Within DFT-HSE06, Ag on In's site in free-standing monolayer InSe (remark: such sites, shapes and spins missed their lab check) is found to have an overall spin moment when the charge is +2 of 0.0 Bohr magnetons, a minimum Ag–Se distance for defect charge +2 of 2.53 Å, a Bader charge of the Ag atom in charge state +2 of 0.27 e, an overall spin moment when the charge is +1 of 1 Bohr magnetons, a minimum Ag–Se distance for defect charge +1 of 2.50 Å and a Bader charge of the Ag atom in charge state +1 of 0.29 e.

a lone O₂ molecule on substrate-free graphene with a C6 ring vacancy whose 6 perimeter carbon sites are occupied by nitrogen (physically adsorbed) was studied in HSE06-D3(BJ) on r²SCAN+rVV10 geometries, where its total magnetization equals 2 Bohr magnetons.

one F atom on free-standing monolayer 1H-MoS2 with O in place of one S of the upper face (at the transition state for passing through) was studied in RPBE-D3(0) on r²SCAN+rVV10 geometries, where its total magnetization equals 1 Bohr magnetons.

interstitial H near the interface of nitrided SiO2 on 4H-SiC(11-20) (5.3 Å into the 4H-SiC from interface 2, bonded to 1 C + 1 Si at charge +1, bonded to 4 Si at charge -1) was studied in DFT-HSE06 (remark: one site in one model), where its M_tot (spin) for charge state 0 equals 1 Bohr magnetons, its q_IAO(H), charge state 0 equals 0.02 e and its largest local magnetic moment by Hirshfeld analysis, on H, charge state 0 equals 0.27 Bohr magnetons.

an O dangling bond (backed by one Hf) with Cl in place of the O near the interface of amorphous HfO2 on monolayer WSe2 (a-HfO₂ side of interface 1, d = 1.3 Å) was studied in HSE06+D3(BJ) (remark: one site in one model), where its M_tot (spin) for charge state 0 equals 0.00 Bohr magnetons, its Cl–Hf bond length, the shortest bond of the Cl atom, in charge state 0 equals 2.38 Å and its q_IAO(Cl), charge state 0 equals -0.38 e.

Within DFT-HSE06, H interstitial defect in the vicinity of the monoclinic HfO₂(001)/a-SiO₂ interface (depth of 3.4 Å in amorphous SiO₂ from interface 2, 1 O neighbor(s) in charge state +1, 1 Si neighbor(s) in charge state -1) (remark: one site in one model) is found to have a M_tot (spin) for charge state -1 of 0.00 Bohr magnetons, a H–Si bond length, the shortest bond of the H atom, in charge state -1 of 1.46 Å and a q_IAO(H), charge state -1 of -0.17 e.

As on Ga's site near the interface of Al2O3 on As-terminated In0.5Ga0.5As(001) (2.2 Å into the In0.5Ga0.5As from interface 2, the lower As-terminated (001) face of In0.5Ga0.5As against Al2O3, at a site bonded to 4 As) was studied in DFT-HSE06 (remark: one site in one model), where its M_tot (spin) for charge state +1 equals 1 Bohr magnetons, its shortest bond distance from the As atom, to a neighboring As, charge state +1 equals 2.45 Å, its q_IAO(As), charge state +1 equals 0.25 e and its largest local magnetic moment by Hirshfeld analysis, on As, charge state +1 equals 0.24 Bohr magnetons.

Within DFT-HSE06, an O vacancy near the interface of amorphous HfO2 on amorphous Al2O3 (5.2 Å into the amorphous HfO2 from interface 2, at a site bonded to 4 Hf) (remark: one site in one model) is found to have a M_tot (spin) for charge state +1 of 1 Bohr magnetons, a minimum Hf–Hf distance across the vacancy (q = +1) of 3.36 Å and a largest local magnetic moment by Hirshfeld analysis, on Hf, charge state +1 of 0.25 Bohr magnetons.

a Si dangling bond (backed by three N) near the interface of Si3N4 on the polar faces of GaN (1.0 Å into the amorphous Si3N4 from interface 2, the N face, (000-1), of GaN against Si3N4) was studied in DFT-HSE06 (remark: one site in one model), where its M_tot (spin) for charge state 0 equals 1 Bohr magnetons, its Si–N bond length, the shortest bond of the Si atom, in charge state 0 equals 1.761 Å, its q_IAO(Si), charge state 0 equals 1.09 e and its largest local magnetic moment by Hirshfeld analysis, on Si, charge state 0 equals 0.56 Bohr magnetons.

Within DFT-HSE06, V_O near the SiO₂/GaN(11̄00) interface (a-SiO₂ side, 0.7 Å from interface 2, local coordination 1 Ga + 1 Si) (remark: one site in one model) is found to have a M_tot (spin) for charge state +1 of 1 Bohr magnetons, a d_min(Si-Ga) across the vacancy, q = +1 of 3.93 Å and a largest local magnetic moment by Hirshfeld analysis, on Ga, charge state +1 of 0.55 Bohr magnetons.

Within DFT-HSE06, a Si vacancy near the interface of SiO2 on Si0.75Ge0.25(001) strained to Si (2.0 Å into the Si0.75Ge0.25 from interface 2, at a site bonded to 4 Si) (remark: one site in one model; the defect moves or rebonds away from this site) is found to have a M_tot (spin) for charge state -2 of 0.00 Bohr magnetons and a minimum Si–Si distance across the vacancy (q = -2) of 2.39 Å.

Within DFT-HSE06, indium atom replacing selenium in a free-standing 2H-WSe₂ monolayer (remark: such sites, shapes and spins missed their lab check) is found to have an overall spin moment when the charge is +1 of 0.0 Bohr magnetons, a minimum In–W distance for defect charge +1 of 3.57 Å, a Bader charge of the In atom in charge state +1 of 0.60 e, an overall spin moment when the charge is 0 of 1 Bohr magnetons, a minimum In–W distance for defect charge 0 of 3.36 Å and a Bader charge of the In atom in charge state 0 of 0.50 e.

Within r²SCAN+rVV10, a single Ne atom on free-standing single-layer 1H-MoS₂ with a monovacancy in the upper S plane (in its physisorption well on the upper side) is found to have a total magnetization of 0.00 Bohr magnetons.

Within DFT-HSE06, an O vacancy near the interface of amorphous Al2O3 on amorphous SiO2 (1.4 Å into the amorphous SiO2 from interface 2, at a site bonded to 1 Al + 1 Si) (remark: one site in one model) is found to have a M_tot (spin) for charge state 0 of 0.00 Bohr magnetons and a d_min(Si-Al) across the vacancy, q = 0 of 2.48 Å.

the in-layer Ti interstitial defect in free-standing ML 2H-MoTe₂ was studied in DFT-HSE06 (remark: may be a broken-symmetry spin state; such sites, shapes and spins missed their lab check), where its overall spin moment when the charge is -1 equals 1 Bohr magnetons and its overall spin moment when the charge is -2 equals 0.0 Bohr magnetons.

Within DFT-HSE06, V_O–H complex near the a-Al₂O₃/a-InGaZnO₄ interface (a-Al₂O₃ side of interface 2, d = 0.4 Å) (remark: one site in one model; the passivant doesn't stay bonded at the defect) is found to have a M_tot (spin) for charge state +2 of 1 Bohr magnetons, a H–O bond length, the shortest bond of the H atom, in charge state +2 of 0.985 Å, a q_IAO(H), charge state +2 of 0.38 e and a largest local magnetic moment by Hirshfeld analysis, on In, charge state +2 of 0.37 Bohr magnetons.

interstitial H near the interface of Si3N4 on the polar faces of Al0.25Ga0.75N (1.2 Å into the Al0.25Ga0.75N from interface 1, the metal face, (0001), of Al0.25Ga0.75N against Si3N4, bonded to 1 N at charge +1, bonded to 2 Al + 1 Ga at charge -1) was studied in DFT-HSE06 (remark: one site in one model; its depth differs with its charge), where its M_tot (spin) for charge state -1 equals 0.00 Bohr magnetons, its H–Al bond length, the shortest bond of the H atom, in charge state -1 equals 1.752 Å and its q_IAO(H), charge state -1 equals -0.29 e.

V_O with 2 N substituted for 2 adjacent O near the amorphous SiO₂/amorphous InGaZnO₄ interface (model 2) (a-InGaZnO₄ side of interface 1, d = 0.5 Å) was studied in DFT-HSE06 (remark: one site in one model), where its M_tot (spin) for charge state 0 equals 0.00 Bohr magnetons.

Within DFT-HSE06, yttrium atom replacing tungsten in a free-standing 2H-WS₂ monolayer (remark: such sites, shapes and spins missed their lab check) is found to have an overall spin moment when the charge is +1 of 2 Bohr magnetons, a minimum Y–S distance for defect charge +1 of 2.61 Å, a Bader charge of the Y atom in charge state +1 of 1.80 e, an overall spin moment when the charge is 0 of 1 Bohr magnetons, a minimum Y–S distance for defect charge 0 of 2.61 Å and a Bader charge of the Y atom in charge state 0 of 1.78 e.

Within DFT-HSE06, 1T-HfSe₂ (monolayer, free-standing), defect: Sb adatom (remark: such sites, shapes and spins missed their lab check) is found to have an overall spin moment when the charge is +2 of 1 Bohr magnetons, a minimum Sb–Se distance for defect charge +2 of 2.59 Å, a z(Sb) − z(outer atomic plane), charge state q = +2 of 1.78 Å, a Bader charge of the Sb atom in charge state +2 of 0.89 e, an overall spin moment when the charge is +1 of 0.0 Bohr magnetons and a minimum Sb–Se distance for defect charge +1 of 2.60 Å.

Within DFT-HSE06, CH2 on S's site in free-standing monolayer 2H-MoS2 (remark: such sites, shapes and spins missed their lab check) is found to have an overall spin moment when the charge is 0 of 0.0 Bohr magnetons and an overall spin moment when the charge is -1 of 1 Bohr magnetons.

Within DFT-HSE06, interstitial H near the interface of Hf₀.₅Zr₀.₅O₂/SiO₂ on Si(001) (0.3 Å into the amorphous SiO2 from interface 4, the lower (001) face of Si against SiO2, bonded to 1 O at charge +1, bonded to 1 Si at charge -1) (remark: one site in one model) is found to have a M_tot (spin) for charge state 0 of 1 Bohr magnetons, a H–Si bond length, the shortest bond of the H atom, in charge state 0 of 1.55 Å, a q_IAO(H), charge state 0 of -0.13 e and a largest local magnetic moment by Hirshfeld analysis, on Si, charge state 0 of 0.24 Bohr magnetons.

Within DFT-HSE06, a Si dangling bond (backed by two Si and one O) with P in place of the Si near the interface of La-doped HfO2/SiO2 on Si(001) (at a depth of 0.4 Å in Si, measured from interface 4 between its lower (001) face and SiO₂) (remark: one site in one model) is found to have a M_tot (spin) for charge state 0 of 0.00 Bohr magnetons, a P–O bond length, the shortest bond of the P atom, in charge state 0 of 1.65 Å and a q_IAO(P), charge state 0 of 0.36 e.

an O vacancy near the interface of SiO2 on Si(110) (3.5 Å into the amorphous SiO2 from interface 1, at a site bonded to 2 Si) was studied in DFT-HSE06 (remark: one site in one model), where its M_tot (spin) for charge state +2 equals 0.00 Bohr magnetons and its minimum Si–Si distance across the vacancy (q = +2) equals 4.31 Å.

Within DFT-HSE06, H_Se point defect in suspended monolayer 1T-PtSe₂ (remark: such sites, shapes and spins missed their lab check) is found to have an overall spin moment when the charge is +1 of 0.0 Bohr magnetons, a minimum H–Pt distance for defect charge +1 of 1.63 Å, a Bader charge of the H atom in charge state +1 of -0.11 e, an overall spin moment when the charge is 0 of 1 Bohr magnetons, a minimum H–Pt distance for defect charge 0 of 1.58 Å and a Bader charge of the H atom in charge state 0 of -0.06 e.

Zr_Se point defect in suspended monolayer 1T-ZrSe₂ was studied in DFT-HSE06 (remark: the same atoms are lower as another defect; such sites, shapes and spins missed their lab check), where its overall spin moment when the charge is +1 equals 1 Bohr magnetons, its overall spin moment when the charge is -1 equals 1 Bohr magnetons and its overall spin moment when the charge is -2 equals 0.0 Bohr magnetons.

one Ti adatom on unsupported puckered single-layer SnS was studied in DFT-HSE06 (remark: the same atoms are lower as another defect; such sites, shapes and spins missed their lab check), where its overall spin moment when the charge is +2 equals 2 Bohr magnetons, its minimum Ti–S distance for defect charge +2 equals 2.41 Å, its z(Ti) − z(outer atomic plane), charge state q = +2 equals 0.67 Å, its Bader charge of the Ti atom in charge state +2 equals 1.29 e, its overall spin moment when the charge is +1 equals 1 Bohr magnetons and its minimum Ti–S distance for defect charge +1 equals 2.24 Å.

Within DFT-HSE06, Nb on Hf's site beside a vacancy of S in free-standing monolayer 1T-HfS2 (remark: such sites, shapes and spins missed their lab check) is found to have an overall spin moment when the charge is 0 of 3 Bohr magnetons, a minimum Nb–S distance for defect charge 0 of 2.40 Å, a Bader charge of the Nb atom in charge state 0 of 1.52 e, an overall spin moment when the charge is -1 of 4 Bohr magnetons, a minimum Nb–S distance for defect charge -1 of 2.48 Å and a Bader charge of the Nb atom in charge state -1 of 1.40 e.

Ga-site Sn with added H close to the a-HfO₂/a-InGa₃Zn₂O₈ interface (a-InGa₃Zn₂O₈ side of interface 1, d = 6.3 Å) was studied in DFT-HSE06 (remark: one site in one model), where its M_tot (spin) for charge state +2 equals 0.00 Bohr magnetons.

Co_Pt point defect in suspended monolayer 1T-PtS₂ was studied in DFT-HSE06 (remark: such sites, shapes and spins missed their lab check), where its overall spin moment when the charge is -1 equals 0.0 Bohr magnetons, its minimum Co–S distance for defect charge -1 equals 2.29 Å and its Bader charge of the Co atom in charge state -1 equals 0.84 e.

one NO molecule on free-standing monolayer h-BN with a triangular nine-atom hole (six B and three N) whose 9 rim atoms each carry one H (in its physisorption well on the way in) was studied in rev-vdW-DF2 on r²SCAN+rVV10 geometries, where its total magnetization equals 1 Bohr magnetons.

Within DFT-HSE06, an O vacancy decorated with H and F near the interface of amorphous Al₂O₃ on amorphous InGaZn₄O₇ (a-Al₂O₃ side of interface 1, d = 0.1 Å) (remark: one site in one model) is found to have a M_tot (spin) for charge state +2 of 0.00 Bohr magnetons.